Q: What does PBEsol+SOC give for La6MnZnN2 (I4/mmm, tetragonal)?
A: The net magnetic moment μ is 0.34 μB/atom.